With r²SCAN, we obtain for NbVMn2 (P4/mmm) (remark: doubtful) a mean magnitude of the group velocity on the Fermi surface of 4.700 10⁵ m/s.
With GGA-PBEsol, we obtain for La4AlSn3 (Pmm2) a density of states within about 0.4 eV of the Fermi energy of 0.887 states/eV per atom.
Calculations on ZrPt3S2Se6 (P3m1) with HSE06+D3(BJ) yield a density of states within about 0.4 eV of the Fermi energy of 0.072 states/eV per atom.
Calculations on KRb3CdP2 (R3m) with SCAN+rVV10 yield a ΔE_f of -0.43 eV per atom.